Formula, System, Method, Remark, Activation free energy at 25 °C (largest rise from the reactants or any earlier minimum) [kJ/mol]
aqueous-phase reaction of Si(OH)3-OH with water that breaks the Si–O bond, "1 further explicit water, in pure water, an alternative to the lowest path found, associative path", PBE0-D3(BJ)/SMD//B3LYP-D4, this method missed its lab check, 102.2